Simulation summary

free-standing HfO2 slab (parent phase: polar orthorhombic Pca21, orientation: (111), cation layers: 5), polar c axis, coverage of 6 H2O per 45 Å² on each face by r2SCAN+rVV10 (remark: not checked against measurements; some molecules are loosely bound and turn easily; sensitive to the arrangement of H; the k-mesh can miss a band edge) -> ionization energy (IE) of the surface toward which the polarization points 4.14 eV, ionisation potential at the negatively polarised face 7.18 eV, electron affinity E_vac − EC on the side with positive bound polarization charge 0.91 eV, E_vac − E_CBM at the negative polar face 3.95 eV, calculated energy band gap (counting any surface states) 3.2 eV
freestanding (101)-oriented tetragonal Hf0.5Zr0.5O2 (P42/nmc) thin film with a thickness of 5 cation layers, indexed with a = 3.6 Å, b = 3.6 Å, c = 5.2 Å, Hf and Zr on alternating planes, each surface with 2 NH in place of O per 45 Å² by one-shot HSE06 on r2SCAN+rVV10 orbitals and geometries (remark: not checked against measurements; sensitive to the arrangement of H; the k-mesh can miss a band edge) -> ionization energy of the surface with the higher vacuum level 6.07 eV, surface ionization potential on the side where the vacuum level lies lower 6.03 eV, electron affinity of the surface with the higher vacuum level 1.32 eV, electron affinity (EA) on the lower-vacuum-level side 1.28 eV, calculated energy band gap (counting any surface states) 4.8 eV
a free-standing (201) film of 5 cation layers cut from antipolar orthorhombic (Pbca) ZrO2, indexed on a 10.1 × 5.3 × 5.1 Å cell, bare by r2SCAN+rVV10 (remark: the same calculation in HSE06 missed its lab check; it may have no barrier to the lower form; only metastable; the k-mesh can miss a band edge) -> depth of the bulk valence band maximum below the higher of the two surface vacuum levels 6.97 eV, ionization energy from the bulk VBM at the surface with the lower vacuum level 6.69 eV